First-principles data

formula & functional & shortest P-Cl distance (centre to ligand) [Å] & longest P-Cl distance (centre to ligand) [Å] & P-N distance (centre to ligand) [Å] & intrinsic atomic orbital charge on the central P [e] & Bader charge on the central P [e] \\
\hline
gaseous PCl2(NH2) & PBE0-D3(BJ) & 2.057 & 2.091 & 1.663 & 0.83 & 1.83 \\